BN, two-dimensional (2D) nanosheet
functional: GFN1-xTB (tight binding)
mean in-plane Young's modulus of the sheet: 261.4 N/m